Pt4Cu7 (space group No. 1) / r2SCAN / E_f: -0.13 eV per atom